Formula & Symmetry & Method & Absorption of a small sphere in water (400 to 700 nm) [μm²/μm³] & Absorption of a small sphere in water (700 to 1350 nm) [μm²/μm³] \\
\hline
orthorhombic Y4CSe3 & Cmmm & r2SCAN meta-GGA & 16 & 16 \\
trigonal SnBiSb (tin bismuth antimonide) & P3m1 & r2SCAN+rVV10 & 3.3 & 0.72 \\
PdTi3S6 & P-31c & r2SCAN meta-GGA & 16 & 8.2 \\
TaMo3 & Imma & r2SCAN meta-GGA & 10 & 3.7 \\
Ag2SbTe & Amm2 & r2SCAN meta-GGA & 21 & 3.7 \\
tetragonal Sr-Au-In compound SrAu2In2 & P4/nmm & r2SCAN meta-GGA & 28 & 4.5 \\
tetragonal Nb-Ru-Zn compound Nb3Ru4Zn & I4/mmm & r2SCAN meta-GGA & 6.9 & 2.8 \\
monoclinic Ba2Hg3Pd7O14 (barium mercury palladium oxide) & C2/m & r2SCAN meta-GGA & 9.8 & 2.6 \\
monoclinic Ba2Pd6AuP (barium palladium gold phosphide) & C2/m & r2SCAN meta-GGA & 17 & 5.0 \\
monoclinic Pt-Cu-Zn compound PtCu5Zn4 & C2/m & r2SCAN meta-GGA & 24 & 1.9 \\
hexagonal Sc4AuC2Bi & P-6m2 & r2SCAN meta-GGA & 14 & 8.3 \\
tetragonal Mg-In-Ga compound MgIn5Ga2 & I4/mmm & r2SCAN meta-GGA & 3.7 & 0.93 \\
orthorhombic Sc-Ag-In compound ScAg3In & Cmcm & r2SCAN meta-GGA & 16 & 4.8 \\
TiPt2Cu & I4/mmm & r2SCAN meta-GGA & 8.4 & 3.9 \\
tetragonal Mg-In-Bi compound MgIn3Bi2 & I41/amd & r2SCAN+rVV10 & 9.9 & 2.8 \\
tetragonal Y-Pd-Cu compound YPd8Cu4 & I4/mmm & r2SCAN meta-GGA & 15 & 5.2 \\